Task: estimate the PBEsol on HSE06 geometries result for a substitutional Ca impurity at the Ga site (CaGa) in α-GaN (charge 0, spin 1/2, about Cs symmetry, nucleus: N with 4 Ga at 1.93 to 1.96 Å, 2.89 Å from the atom with the most spin, mean of 2 alike).
Answer: isotropic part of the nitrogen-14 hyperfine tensor 1.95 MHz, ¹⁴N anisotropic hyperfine constant b (A∥ = a + 2b) 3.05 MHz, e²Qq/h (¹⁴N) 0.28 MHz and Voronoi spin population of the atom 0.057 electrons

Task: estimate the rev-vdW-DF2//r2SCAN+rVV10 result for the etch step (*O)3SiH + HF(g) + H2O(g) → (*O)2SiHF + *OH + H2O(g) (HF breaking the Si-O back bond, with H2O as the proton's relay) on α-cristobalite SiO2(101) with a surface Si-H density of 4.9 nm⁻² (1.63 nm² cell) (remark: not checked against measurements; a better way to the gas may need less).
Answer: E_des of the gaseous product 0.49 eV

Task: estimate the DFT (r2SCAN) result for Mo substituting for Co at the coincidence interface of Si-terminated CoSi2(111) with N-terminated WC-type TaN(0001) (substituting for Co 1.0 Å from the interface plane, one solute atom per 0.86 nm², matched at 7:12 surface cells, rotated by 10.9°, TaN strained by -2.2% and -2.2%) (remark: not checked against measurements; an idealized interface, with no sites tried inside the TaN; a lower structure may exist; the clean interface may be only metastable).
Answer: segregation energy from its most stable form, off the lattice sites beside an empty Co site, in bulk CoSi2 (negative if bound) -2.14 eV

Q: What does B2GP-PLYP-D3(BJ)//ωB97X-D3(BJ) give for the gas-phase dissociative electron attachment e⁻ + Zr(NMe2)3(OSiH3) → Zr(NMe2)3 + SiH3O⁻ (remark: not checked against measurements)?
A: The thermochemical reaction threshold ΔE(0 K) is 2.81 eV.

Q: What does r2SCAN+rVV10 give for a loss peak (mostly the O-H stretch of OH bonded to Ga) in the infrared difference spectrum (after less before, reacting groups only, field normal to the surface, 20 cm-1 line width) of the step O-H* + SiMe3(NMe2) → O-SiMe3* + HNMe2 on GaAs(110) surface with each top-layer Ga capped by one OH and each top-layer As by one H (1.4 nm² cell) (remark: not checked against measurements; the product may have lower forms)?
A: The per-cell reduction in infrared intensity IIR, from peak height as a single-line equivalent is 1.3 km/mol.

Q: What does DFT (r2SCAN) give for substitutional Cu on the Al site at the Al-core 30° Shockley partial in AlSb (F-43m) (Burgers vector 1/6⟨112⟩, line along ⟨110⟩, glide plane (111), core structure: glide set, with its core atoms paired along the line, one defect per 17.5 Å of line)?
A: The nearest-neighbor distance of Cu at the dislocation core, charge state 0 is 2.50 Å, the Löwdin Q(Cu), core site, charge state 0 is 0.67 e, the distance of the lowest-energy site from the dislocation core centre, charge state 0 is 0.6 Å and the ΔV/V (Voronoi) of its most favorable site in the clean core (q = 0) is -3.7 %.

Q: What does RPBE//rev-vdW-DF2 give for the reaction N2O* → NO* + N* on Rh(111) precovered with 3.0 CH2CHCH2 per nm² (1.01 nm² cell) (remark: not checked against measurements)?
A: The reaction energy at infinite separation of the adsorbed species is -1.56 eV.

Q: What does r2SCAN with semicore states give for an O atom (bonded to 1 In and 2 Ga at 1.86 to 2.15 Å) (the lower in coupling of 2 such) in a-InGaO (In:Ga = 1:1) (defect-free, quenched sample 6) (remark: such values missed their lab check; a learned potential made the glass)?
A: The electric quadrupole coupling constant C_Q of the O-17 nucleus is 4.31 MHz.

Q: What does rev-vdW-DF2 give for the band of the antisymmetric C-H stretch of CH3 bonded to Al and Ir (the lower in wavenumber of 2 such; one mode per cell) at the reacting site before the step Cl* + AlMe2* → AlMe2Cl (earlier: AlMe2Cl monomer dissociates at its bond to Cl) on uncovered (111) face of iridium (1.0 nm² cell) (remark: such values missed their lab check in r2SCAN+rVV10)?
A: The harmonic frequency is 2949 cm^-1.

Task: estimate the PBEsol on rescaled r2SCAN geometries result for an interstitial O atom (O(i)) in VSi2 (P6_222) (under 1 bar each of H2O and H2, if no compound forms) (remark: not checked against measurements).
Answer: log₁₀ solubility of O (O/host atomic ratio) at 100 °C -36.9, log₁₀ solubility of O (O/host atomic ratio) at 400 °C -21.4 and log₁₀ solubility of O (O/host atomic ratio) at 800 °C -14.0

Task: estimate the DFT (r2SCAN) result for Ga at the Cu(111)/TaN(0001) coincidence interface with N-terminated WC-type TaN (one solute atom per 0.66 nm², matched at 4:3 surface cells, rotated by 30°, TaN strained by -0.6% and -0.6%) (remark: not checked against measurements; an idealized interface, with no sites tried inside the TaN; the fracture surfaces are metastable).
Answer: free-surface segregation energy of a solute from a substitutional site in bulk Cu to the TaN fracture surface (negative if bound) -0.46 eV

Q: What does optB86b-vdW give for an antiparallel bilayer of H-WTe2 on GaS in AbbA CbC stacking (sites lettered from the bottom, anions in capitals, strained to a common lattice) (remark: not checked against measurements)?
A: The ΔV (top vacuum − bottom vacuum) is 14.2 mV, the interlayer C-mode frequency (rigid-layer approximation) is 12.5 cm^-1 and the rigid-layer breathing mode frequency is 24.7 cm^-1.

Task: estimate the LAK on r2SCAN geometries result for a Ga atom (neighbours O at 1.84, 1.86, 1.87 and 2.18 Å; H at 2.05 Å; nearest metal Ga at 2.89 Å; 1.92 Å from the defect) at an O vacancy holding one H (charge 0; as H on metal; the missing O was bonded to 2 In and 2 Ga; nearest metals Ga at 1.9 Å, Ga at 2.1 Å, In at 2.2 Å, In at 2.6 Å and Ga at 3.4 Å) in amorphous In-Ga oxide (In:Ga = 2:1) (remark: not checked against measurements; a learned potential made the glass; the structure isn't a minimum in HSE06; it may ionize in a larger cell; the isotropic part lacks core polarization; this form is never the stable one in HSE06).
Answer: isotropic average Tr(A)/3 of the ⁶⁹Ga hyperfine tensor 276 MHz, smallest-magnitude principal component of the ⁶⁹Ga HFC tensor 258 MHz, intermediate-magnitude ⁶⁹Ga A-tensor principal component 259 MHz and largest-magnitude principal component of the gallium-69 hyperfine interaction 311 MHz

Q: What does optB88-vdW//rev-vdW-DF2 give for the reaction Hf(MeCp)N* → HfN* + (MeCp)* on Hf/N-terminated HfN(100) (remark: this method puts whole depositions too far uphill)?
A: The reaction energy at infinite separation of the adsorbed species is 0.53 eV.

Q: What does harmonic transition-state theory on rev-vdW-DF2 give for SiF2N(CH3)2* dissociation into N(CH3)2* and SiF2* on the Si/Ti-terminated Ti5Si3(0001) surface (remark: this method missed its lab check on barriers; the program warned about an electronic state; the barrier may be too low, as DFT didn't follow the whole path)?
A: The log₁₀ of the forward rate constant kf (s⁻¹) at 200 °C is 0.5, the log₁₀ of the forward rate constant kf (s⁻¹) at 300 °C is 2.7, the log₁₀ of the forward rate constant kf (s⁻¹) at 400 °C is 4.2 and the 300 °C reverse rate constant per site at unit coverages, log10(k/s⁻¹) is 1.9.

Task: estimate the CCSD(T)//ωB97X-D3(BJ) result for the gas-phase dissociative electron attachment e⁻ + Sn(GeH3)Cl3 → SnCl3⁻ + GeH3 (remark: not checked against measurements).
Answer: thermochemical reaction threshold ΔE(0 K) -1.42 eV

Task: estimate the DFT (r2SCAN) result for the 12 O atoms (those within 4 Å of the defect) at an O vacancy (charge +2; the missing O was bonded to 3 In; nearest metals In at 2.5 Å, In at 2.6 Å, In at 2.6 Å, In at 3.4 Å and In at 3.4 Å) in amorphous In-Zn oxide (In:Zn = 5:1) (remark: not checked against measurements; a learned potential made the glass; without the cell's charged background, about 0.2 eV higher per unit of positive charge).
Answer: average initial-state O 1s BE shift vs. the same atoms in the defect-free cell 0.31 eV

Task: estimate the ωB97M-V//r2SCAN+rVV10 with a CCSD(T) cluster correction result for the reaction SiH2(g) → SiH2* (addition to dangling bonds; one Si atom bonds to the bare site) at a bare C atom on otherwise hydrogen-terminated diamond(110) (a neighbouring C bears H, 1.07 nm² cell) (remark: not checked against measurements; a structure isn't fully relaxed).
Answer: reaction energy relative to the separated reactants -2.24 eV

Q: What does r2SCAN with HSE06 band edges give for Pt on Zn's site in MgZn3Se4 (P-43m) (an ordered alloy) (remark: spin-orbit coupling matters here, and is left out; less sure for a partly filled d or f shell; a charge may not be stable; the host's gap may be too narrow)?
A: The (−/2−) defect level above the top of the valence band is 2.35 eV and the (−/2−) defect level below the bottom of the conduction band is 0.29 eV.

Task: estimate the hybrid DFT (HSE06) result for Bi on S's site in wurtzite CdS (P63mc) (remark: not checked against measurements).
Answer: E_ZPL (hole capture, initial charge -1) 1.45 eV, Franck-Condon shift dFC for capture of a hole by a center of charge -1 0.38 eV, avg. phonon energy (h⁺ capture at q = -1) 22 meV, lower-bound estimate of the Huang–Rhys parameter S for hole trapping in charge state -1 17.5, classical barrier for nonradiative hole capture in charge state -1 0.74 eV and peak photon energy emitted if hole capture by the -1 charge state is radiative 1.07 eV

Task: estimate the binary-encounter-Bethe (BEB) theory on G0W0 levels//ωB97X-D3(BJ) result for gaseous GeH2(NH2) (name: amidodihydridogermanium) (remark: this method missed its lab check).
Answer: maximum total electron-impact ionization cross section 7.54 Å²

Task: estimate the r2SCAN+rVV10//rev-vdW-DF2 result for the reaction AlH3(N(CH3)3)* → AlH3* + N(CH3)3* on Al/Ir-terminated IrAl(110) precovered with 6.8 Cl per nm² (1.02 nm² cell) (remark: the same calculation in rev-vdW-DF2 missed its lab check on clean surfaces' barriers; any barrier to entering the layer is left out).
Answer: transition-state level on the energy profile, with the gas-phase reactant as zero -2.60 eV

Q: What does r2SCAN+rVV10 give for B1-phase Zn0.67Mg0.33O with Ce occupying 4.17% of the cation sites and 4.17% of the cation sites vacant for charge compensation (stress-free, one quasi-random Zn28Mg16Ce2O48 cell)?
A: The mean Zn charge state from Bader partitioning, positive for electron loss is 1.32 e, the mean Mg charge state from Bader partitioning, positive for electron loss is 1.75 e, the mean Ce charge state from Bader partitioning, positive for electron loss is 2.29 e and the mean O charge state from Bader partitioning, positive for electron loss is -1.45 e.

Task: estimate the DFT (r2SCAN) result for a Zn atom (bonded to 4 O; 3.79 Å from the defect) at an O vacancy (charge 0; the missing O was bonded to 4 Zn; nearest metals Zn at 1.6 Å, Zn at 1.7 Å, Zn at 1.7 Å, Zn at 2.0 Å and Zn at 3.1 Å) in amorphous Ga-Zn oxide (Ga:Zn = 1:5) (remark: not checked against measurements; a learned potential made the glass; with the core hole its sign may differ).
Answer: initial-state Zn 1s core-level binding energy shift relative to the Zn average in the defect-free film 0.22 eV and ΔEB(Zn 1s, initial state) with respect to the same site in the defect-free cell 0.05 eV